Compound; Symmetry; Case; Theory; Remark; Result
gas-phase dissociative electron attachment e⁻ + TeH(NEt2) → Te(NEt2) + H⁻; -; -; CCSD(T)//ωB97X-D3(BJ); not checked against measurements; reaction threshold energy from thermochemistry at 0 K 1.78 eV
bilayer of GaSe-type GaInS2 (S-Ga-In-S from the bottom) on SnSe2 in AbC CaaC stacking; -; stacking written from the bottom layer up, anion sites capitalized, lattice mismatch fully accommodated by strain; optB86b-vdW; "not checked against measurements; sensitive to the choice of valence shells"; "energy relative to AbC AbbA stacking 82.21 meV per unit cell; interlayer distance between facing atomic planes 3.738 Å"
clean (0001) surface of α-quartz SiO2, reconstructed into siloxane bridges; -; "Si atom (in C3H9Si; bonded to 3 C, and to O of the surface) of the adsorbed product of the step SiMe3(NMe2) → SiMe3* + NMe2*, at a coverage of 0.70/nm²"; PBEsol ΔSCF on r2SCAN+rVV10 geometries; "not checked against measurements; the product may have lower forms"; E_B(Si 2p3/2) − E_B(Si 2p3/2, Si bonded to N and 3 C in SiMe3(NMe2) gas) 0.56 eV
clean InP(110); -; "C atom (in CH3; bonded to 3 H, and to P of the surface) of reacted InMe3 (split into C2H6In (on In and P) and CH3 (on P)), at a coverage of 0.68/nm²"; PBEsol ΔSCF on r2SCAN+rVV10 geometries; "not checked against measurements; other products may be lower"; C 1s BE shift relative to C coordinated to 3 H and one In in trimethylindium (TMI) vapor 0.06 eV
zinc-blende GaAs; F-43m; Ga on As's site next to a vacancy of As, net spin 1 μB at charge 0 and 0 μB at charge -1, in a metastable form at charge -1; DFT-r2SCAN; such values missed their lab check; "Franck–Condon energy E_FC in final charge state 0, from the ground-state geometry of initial charge state -1 0.16 eV; electron–phonon coupling strength (Huang–Rhys factor) in charge state 0, from the geometry of charge state -1 12; effective phonon energy at charge 0, 0/-1 configuration coordinate 12 meV; Franck–Condon energy E_FC in final charge state -1, from the ground-state geometry of initial charge state 0 0.18 eV; electron–phonon coupling strength (Huang–Rhys factor) in charge state -1, from the geometry of charge state 0 13; effective phonon energy at charge -1, 0/-1 configuration coordinate 13 meV"
clean GaSb(110) with adsorbed MoO2Cl2; -; molecularly adsorbed at 0.63 per nm²; r2SCAN+rVV10; -; "adsorption-induced deformation energy of the surface 0.48 eV; deformation energy of the adsorbate 1.34 eV; interaction energy of the strained adsorbate and surface in the distortion/interaction analysis -3.12 eV; E_ads,nl (nonlocal dispersion part of the adsorption energy) -0.41 eV; adsorption ΔZPE 0.01 eV; maximum harmonic frequency of the adsorbate 1008 cm⁻¹"
vanadium nitride V2N; P-31m, No. 162; interstitial Rh atom; RPBE on r2SCAN geometries; not checked against measurements; heat of solution of Rh from bulk rhodium 4.17 eV
hexagonal La2O3; P-3m1; C on O's site, charge 0, spin 1, on the O site with 6 La at a mean 2.73 Å, about C2h symmetry, nucleus: O with 4 La at 2.34 to 2.44 Å, 5.08 Å from the atom with the most spin, mean of 2 alike; DD-PBE0 on HSE06 geometries; -; "¹⁷O hyperfine coupling (A_xx + A_yy + A_zz)/3 -1.29 MHz; anisotropic ¹⁷O hyperfine coupling constant b (A∥ = a + 2b) -0.53 MHz; ¹⁷O C_Q -0.51 MHz; net unpaired spin inside the atomic Voronoi polyhedron 0.005 electrons"
bare RuAl(110); -; ordered monolayer of the phosphonic acid C6H2F5O3P (R-PO(OH)2 → RPO3H* + ½ H2, R = pentafluorophenyl), 2.66 molecules per nm², 1 per cell; rev-vdW-DF2; "this kind of calculation missed its lab check; r2SCAN+rVV10's magnetism here may be an artefact; such changes were mostly too negative"; WF shift vs. uncoated substrate 0.04 eV
Al(CH3)3 adsorbed on Al/Sc-terminated Al3Sc(111) precovered with 2.5 (MeCp) per nm²; -; 2.03 nm² cell; optB88-vdW//rev-vdW-DF2; "the same calculation in rev-vdW-DF2 missed its lab check on clean surfaces; the surface itself rearranges; may include a further rebuilding of the surface"; surface binding energy of the adsorbate, E_b (negative if bound) -0.79 eV
aqueous cleavage of the Si-H bond of SiH-H on an edge of a ten-atom cage cut from silicon and capped with H, as on a (100) face (a cluster model of silicon) by water (helped by H3PO4); -; 1 M etchant, +3 explicit H2O, direct reaction, no adduct formed; ωB97M-V/SMD//B3LYP-D4; this method missed its lab check; "electronic energy of the pre-reaction complex with respect to the separated reactants -33.1 kJ/mol; electronic energy of the transition state with respect to the isolated reactants, Si-O bond forming while Si-H breaks with transfer of 4 H 86.9 kJ/mol; relative electronic energy of the product complex (separated reactants set to zero) -53.4 kJ/mol"
OH/H-terminated Ge(100)-(2×1) (one of each per dimer, all OH on the same side of the dimer row); -; reacted HfCp(NMe2)3 (turned into C11H24HfN3 (with H from the slab, on O)), at a coverage of 0.78/nm²; r2SCAN on r2SCAN+rVV10 geometries; other products may be lower; change in vacuum level on adsorption (after minus before) -0.54 eV
SiH3(NMe2) adsorbed on bare IrO2(110); -; coverage 0.83 per nm², intact; r2SCAN+rVV10; "partly dissociated, with a bond stretched by over 18%; the thin slab distorts; at best metastable, as a reacted form is lower in r2SCAN+rVV10"; "q_ads (Bader, net) 0.70 e; change in surface work function due to the adsorbate -0.98 eV"
Pt; Fm-3m, No. 225; (5 -1 1) free surface, non-reconstructed, misoriented from the (100) plane; LDA on rescaled PBEsol geometries; not checked against measurements; specific surface energy 2.37 J m-2
gas-phase ligand exchange MoH2(EtCp)2 + Al(CH3)3 → MoH(EtCp)2(CH3) + AlH(CH3)2; -; -; PBE0-D3(BJ)//ωB97X-D3(BJ); not checked against measurements; enthalpy of the singlet transition state relative to the separated reactants at 298 K 137.3 kJ/mol
organosilicate glass (SiCOH) with CH2 as a quarter of its bridges (modelled as Si32C16O48H32); -; reaction Si-C + CH3OH → Si-OCH3 + H-C of one molecule with one Si-C bond, at one 1.84 Å bond picked for a low product, with the attacked Si bonded to 3 O and 1 C, and the leaving C to 2 H and 2 Si at angles of 106°, 111° and 117° to the bond; rev-vdW-DF2 on r2SCAN+rVV10 geometries; "barely checked against measurements; the glass is a bond-switching model; probably about 0.2 eV too low, to judge by coupled cluster on molecules"; "TS energy (relative to the isolated molecule and bare glass) 1.63 eV; energy barrier relative to the most stable pre-reaction complex at the bond 2.27 eV"
Mo3Al intermetallic; Pm-3n, No. 223; C hopping between interstitial positions; r2SCAN+rVV10 + harmonic transition-state theory on rescaled r2SCAN geometries and vibrations; not checked against measurements; "log10 diffusivity (m²/s, T = 100 °C) -15.3; log10 diffusivity (m²/s, T = 400 °C) -11.6; log10 diffusivity (m²/s, T = 800 °C) -9.8; activation energy for diffusion from the Arrhenius slope at 400 °C 0.63 eV; log10 D_0 (D_0 in m²/s, T = 400 °C) -6.8"
amorphous Ga-Zn oxide (Ga:Zn = 2:1); -; "O atom (bonded to 2 Ga and 1 Zn; 2.89 Å from the defect) at an O vacancy holding one H (charge +1; as H on metal; the missing O was bonded to 3 Ga; nearest metals Ga at 1.8 Å, Ga at 1.9 Å, Ga at 2.9 Å, Ga at 3.5 Å and Zn at 3.5 Å)"; HSE06 on r2SCAN geometries; "such values missed their lab check; a learned potential made the glass"; electric quadrupole coupling constant C_Q of the O-17 nucleus 5.38 MHz
rutile SnO2; P42/mnm; Ca on Sn's site, net spin 2 μB at charge +2 and 3 μB at charge +1, in a metastable form at charge +2; HISS; "may be a broken-symmetry spin state; the spin is unsure"; "mass-weighted displacement ΔQ between charge states +2 and +1 3.23 amu^½ Å; ΔR_max between charge states +2 and +1 0.16 Å"
wurtzite ZnO; P63mc; Ag on Zn's site next to N on O's site, in its lowest form at each charge; DFT-r2SCAN; not checked against measurements; "relaxation volume in charge state -1 with the Fermi level at the valence band maximum 6.9 Å^3; relaxation volume (charge state -1, electron reservoir at the CBM) 5.2 Å^3; strain derivative of the defect formation energy, dE_f/dε, for biaxial tension in the (001) plane, q = -1, E_F at the VBM -96 meV/%; formation energy change per unit tensile strain under [100] uniaxial stress, q = -1, E_F at the valence band maximum -25 meV/%"
amorphous Ga-Zn oxide (Ga:Zn = 5:1); -; "O atom (bonded to 2 Ga and 1 Zn; 3.73 Å from the defect) at interstitial H (charge +1; as a hydroxyl; nearest metals Ga at 2.4 Å, Ga at 2.5 Å, Ga at 2.5 Å, Zn at 3.0 Å and Ga at 3.1 Å)"; LAK on r2SCAN geometries; "such values missed their lab check; a learned potential made the glass"; electric quadrupole coupling constant C_Q of the O-17 nucleus 5.41 MHz
freestanding HfO2 membrane with (111) faces and 5 cation layers, derived from the centrosymmetric Pbcn polymorph; -; indexing cell 4.9 Å × 5.7 Å × 5.2 Å, HF uptake of 1 per 48 Å² per side; r2SCAN+rVV10; "not checked against measurements; it may have no barrier to the lower form; only metastable"; "specific surface energy (mean of both faces, relative to the crystal and free HF at 0 K) 0.80 J m-2; relative energy ΔE taking the bulk m-phase (P21/c) and isolated HF at 0 K as zero 360.5 meV per cation; relative energy (vs. this slab's lowest-energy structure found) 55 meV per cation"
clean Si0.25Ge0.75(001) with the 2×1 reconstruction; -; band of the antisymmetric C-H stretch of CH3 bonded to Si (2 modes per cell) at the reacting site after the step SiH3CH3(g) → SiH2CH3* + H* (at the two atoms of one dimer (bare Si and bare Si)), cell area 2.5 nm²; DFT-PBEsol; the product may have lower forms; average bond length for the stretching mode 1.103 Å
aluminum nitride AlN; -; Zr substituting for Al adjacent to B substituting for Al, charge -1, spin 1, about Cs symmetry, nucleus: B with 3 N at 1.45 to 1.54 Å, part of the defect, 2.98 Å from the atom with the most spin; DD-PBE0 on HSE06 geometries; sensitive to the k-mesh; "isotropic ¹¹B hyperfine coupling constant 22.3 MHz; b(¹¹B) (A∥ = a + 2b) 1.54 MHz; ¹¹B quadrupolar coupling constant C_Q 3.56 MHz; net unpaired spin inside the atomic Voronoi polyhedron 0.022 electrons"